Calculated properties

[PBE+D3] antifluorite Li₂Se, (111) facet, slab thickness = 13.7 Å: surface energy per unit area = 0.52 J m-2